DFT results

We ran OFR2 on RbNaMg2As2 (space group P4mm) and found that its formation energy per atom is -0.70 eV atom⁻¹.
When cubic Mo3WO8 (molybdenum tungsten oxide) (space group No. 221) is calculated with PBEsol, the V/N is 9.8 Å^3/atom.